r2SCAN+U run on monoclinic Ba₂U₃O₁₁ in Cm finished: crystal density = 7.10 g/cm^3, formation energy with respect to competing phases = 11 meV per atom
r2SCAN run on monoclinic Be₂NbN₃ in Cc finished: crystal density = 4.39 g/cm^3, E_coh = 5.86 eV/atom
r2SCAN+rVV10 run on monoclinic Cs₄In₄O₇ in C2 finished: crystal density = 5.70 g/cm^3, formation energy with respect to competing phases = 21 meV per atom, E_coh = 3.88 eV/atom
r2SCAN run on ZnIn3N4 in P-43m finished: crystal density = 6.60 g/cm^3, formation energy with respect to competing phases = 181 meV per atom, E_coh = 3.38 eV/atom, N(EF) = 0.39 per eV per atom